Calculated properties

Within r2SCAN+rVV10, nitrogen (N) (R$\bar{3}$c) is found to have a volume of 20.2 Å3/atom.